Calculated properties

When trigonal HgFe2Br6Cl2 [P-3] is calculated with r2SCAN+U+rVV10, the formation energy is -0.6 eV/atom. We ran r2SCAN meta-GGA on orthorhombic Ba2Mg5In5 [Pmmm] and found that its formation energy is -0.3 eV/atom. When tetragonal Ti2TaPt [P42/mmc] is calculated with r2SCAN meta-GGA, the formation energy is -0.6 eV/atom. We ran r2SCAN meta-GGA on WCr2Rh9 [R3m] and found that its formation energy is -0.2 eV/atom. We ran r2SCAN+rVV10 on CuNiS4 [C2/c] and found that its formation energy is -0.2 eV/atom. When tetragonal ScMgZrRu [P4mm] is calculated with r2SCAN meta-GGA, the formation energy is -0.3 eV/atom. We ran r2SCAN+rVV10 on PrAuBi2 [P4/nmm] and found that its formation energy is -0.7 eV/atom. We ran r2SCAN meta-GGA on rhombohedral Ti3PtBe8 [R3m] and found that its formation energy is -0.4 eV/atom.